DFT results

CsTlSnBr6 (space group P312) by r2SCAN+rVV10 => mean atoms-in-molecules (AIM) basin volume for Cs 40.1 Å3, mean atoms-in-molecules (AIM) basin volume for Tl 34.1 Å3, mean atoms-in-molecules (AIM) basin volume for Sn 14.6 Å3, mean atoms-in-molecules (AIM) basin volume for Br 41.0 Å3